crystal	method	remark	transition-state Ni–Cl bond length for the bond being broken [angstrom]	forming Cl-Si bond distance at the TS [angstrom]	TS imaginary mode frequency with a frozen slab (absolute value) [cm-1]	net Bader charge of the adsorbate at the transition state [e]	ZPE correction to E_a,fwd [eV]
reaction NiCl2* + SiCl3* → NiCl* + SiCl4* on Ni-terminated δ-Ni2Si(100) (axes b < a < c)	rev-vdW-DF2	further bonds break past the saddle	3.55	2.69	171	-1.16	-0.03